Computed values

With HSE, we obtain for VAgCs2S4 (space group Fddd, orthorhombic) a formation energy of -1.1 eV per atom.